Within DFT-HSE06, ordered Sr<sub>0.8</sub>Ca<sub>0.2</sub>O (No. 12) is found to have a calculated energy gap of 4.86 eV. TmCuO2 (Pnnm) was studied in DFT-HSE06 (remark: 4f levels left out), where its calculated smallest direct gap equals 3.47 eV. Within DFT-r2SCAN, the (10-10) surface of TlNbO3 (R3m) is found to have an E<sub>surf</sub> of 0.48 J/m^2. Cs5HI4 (P4/m) was studied in r2SCAN+rVV10, where its volume per atom equals 43.9 Å³/atom. MgZn<sub>2</sub>Te<sub>2</sub>Se (No. 156) was studied in DFT-r2SCAN, where its volume per atom equals 27.9 Å³/atom. Within DD-RSH-CAM with spin-orbit coupling, Sn<sub>3</sub>O<sub>4</sub>F<sub>4</sub> (No. 14) is found to have a calculated energy gap of 5.88 eV. Ca6Bi2S9 (C2/c) was studied in DFT-r2SCAN, where its volume per atom equals 24.7 Å³/atom. A (10-12)-oriented surface of NaSnP (No. 186) was studied in r2SCAN+rVV10 (remark: may be polar), where its E<sub>surf</sub> equals 0.76 J/m^2. A (1 1 0)-oriented surface of TiRuCl<sub>6</sub> (No. 43) was studied in learned potential, on a structure that it relaxed and DFT didn't, where its hydrogen adsorption energy predicted by a machine-learning interatomic potential on a structure optimised by the potential rather than by DFT equals 0.26 eV, its CO adsorption energy E<sub>ads</sub> by machine-learned force field (MLFF-optimised geometry, not re-optimised with DFT) equals -1.66 eV and its N<sub>2</sub> adsorption energy E<sub>ads</sub> by machine-learned force field (MLFF-optimised geometry, not re-optimised with DFT) equals -0.55 eV. Within r2SCAN0, Sr8Ca7CrO16 (Cm) (remark: the magnetic order is undecided) is found to have a net magnetic moment μ of 0.12 μ_B/atom. Within r2SCAN+U+rVV10, Cu5GaRuV6O23 (P21) is found to have a formation energy per atom of -1.68 eV/atom. Within DFT-r2SCAN, a (21-31)-oriented surface of LaRh (No. 194) is found to have an E<sub>vac</sub> − E<sub>F</sub> of 2.92 eV. Within DFT-r2SCAN, a (2 0 1)-oriented surface of MnRhGe (No. 62) is found to have an E<sub>vac</sub> − E<sub>F</sub> of 4.39 eV. A (0 1 0)-oriented surface of Nb<sub>2</sub>AuB<sub>3</sub> (No. 63) (slab: large) was studied in RPBE, where its H adsorption energy (RPBE) equals 0.09 eV. Within DFT-r2SCAN, Mn<sub>3</sub>N (No. 63) is found to have a site magnetic moment (max.) of 3.21 μB, a magnetic polarization J of 0.78 T and a modulus of the electron spin polarization P(E<sub>F</sub>) of 13 %. Within r2SCAN+rVV10, the (20-1) surface of Nb3Si5As (C2) is found to have an E<sub>surf</sub> of 1.93 J/m^2. CaLaAlGeN<sub>4</sub> (No. 4) was studied in PBEsol, at the ground state's structure, where its estimated energy separation from the Ce³⁺ 5d state to the conduction band minimum equals 0.53 eV. Within DFT-r2SCAN, Hf<sub>3</sub>Ti<sub>3</sub>C<sub>2</sub>N<sub>3</sub> (No. 11) is found to have a net magnetic moment μ of 0.00 μ_B/atom. Within r2SCAN+rVV10, Na<sub>3</sub>C<sub>6</sub>(BH<sub>4</sub>) (No. 164) (treated as non-magnetic) is found to have a ρ<sub>calc</sub> of 1.52 g/cm^3, an energy of cohesion of 4.82 eV/atom and a DOS at E<sub>F</sub> of 0.19 per eV per atom. HgV<sub>2</sub>O<sub>6</sub> (mercury(II) metavanadate) (No. 68) was studied in DFT-HSE06, where its calculated smallest direct gap equals 2.46 eV and its calculated energy gap including spin-orbit interaction equals 2.41 eV. Within r2SCAN+rVV10, Lu<sub>2</sub>Zr<sub>5</sub>O<sub>13</sub> (No. 119) is found to have a formation energy per atom of -3.76 eV/atom. CsK<sub>3</sub>Si<sub>2</sub>As<sub>4</sub> (No. 8) was studied in r2SCAN+rVV10, where its volume per atom equals 30.7 Å³/atom. Within r2SCAN+D4, BN (boron nitride) (No. 165) is found to have a ρ<sub>calc</sub> of 2.28 g/cm^3 and a decomposition energy ΔE<sub>d</sub> (compound minus competing phases) of -1224 meV atom⁻¹. As measured, BN (phase not stated) has a density of 2.25 g/cm³ (300 K). Within r2SCAN+rVV10, Cs<sub>2</sub>HgSnS<sub>4</sub> (No. 12) is found to have a volume per atom of 33.5 Å³/atom.